MoNiP2 (P-3m1), (0001) in-plane biaxial strain of +0.8% by MACE-MPA-0 (machine-learned potential) → cell volume per atom 13.5 Å3/atom